{"compound": "Ca3 Ga2 Ge4", "space_group": "No. 12", "method": "r²SCAN", "Ge 4p orbital occupancy per atom": 3.3, "band center ε_4p − EF of occupied Ge states [eV]": -2.88}
{"compound": "Ag1 In1 O8 S2", "space_group": "No. 148", "method": "r2SCAN+SOC", "VB spin splitting [meV]": 0.00, "valence-band spin-splitting coefficient α [eV Å]": 0.00, "conduction-electron spin splitting [meV]": 0.00, "spin-splitting strength α in the conduction band [eV Å]": 0.00}
{"compound": "Sr2Co(OH)6", "space_group": "P21/c", "method": "r2SCAN+U", "hole eff. mass (10° from bc-plane normal) [mₑ]": 7.8, "mh* along b [mₑ]": 10, "effective mass of holes at 10° to the c-axis [mₑ]": 14}
{"compound": "Ba2LuCmO6", "space_group": "No. 225", "method": "r²SCAN", "imaginary part of the interband dielectric function at 3 eV": 0.62, "imaginary part of the interband dielectric function at 5 eV": 1.3}
{"compound": "RbSc(SO4)2", "space_group": "P-3m1", "method": "r²SCAN", "mean Rb Bader volume [Å³]": 26.6, "mean Sc Bader volume [Å³]": 8.3, "mean S Bader volume [Å³]": 3.5, "mean O Bader volume [Å³]": 16.9}
{"compound": "In1 Nb2 Rh3", "space_group": "No. 123", "method": "r²SCAN", "compression modulus [GPa]": 209}
{"compound": "ordered IrGe0.5Si0.5", "space_group": "No. 11", "method": "r²SCAN", "imaginary part of the interband dielectric function at 3 eV": 15, "imaginary part of the interband dielectric function at 5 eV": 13}
{"compound": "2H-AlP", "method": "r2SCAN shifted to the HSE06 gap", "zero-frequency electronic refractive index": 2.71, "high-frequency dielectric constant": 7.34, "optical constant n at 589 nm": 2.90, "birefringence Δn at long wavelengths": 0.047, "optical birefringence at 589 nm": 0.063, "V-number": 13, "experimental value": "AlP (F-43m): refractive index = 2.97 (at the band gap energy), electronic permittivity = 7.54"}
{"compound": "Cl8 O9 Re4", "space_group": "No. 2", "method": "r2SCAN+rVV10", "average Bader charge of Re [e]": 2.63, "average Bader charge of O [e]": -0.79, "average Bader charge of Cl [e]": -0.43}
{"compound": "ZrB", "space_group": "Pnma", "method": "r²SCAN", "average Bader charge of Zr [e]": 1.34, "average Bader charge of B [e]": -1.34}
{"compound": "BaSn2O3", "space_group": "C2/m", "method": "r2SCAN+rVV10 shifted to the HSE06 gap", "zero-frequency electronic refractive index": 2.52, "high-frequency dielectric constant": 6.33, "optical constant n at 589 nm": 2.93, "birefringence Δn at long wavelengths": 0.343, "optical birefringence at 589 nm": 0.825, "direct absorption onset at α = 1 μm⁻¹ [eV]": 1.58}
{"compound": "I1 Ni1 O6 Pd1", "space_group": "No. 102", "method": "HSE", "calculated bandgap [eV]": 0.00}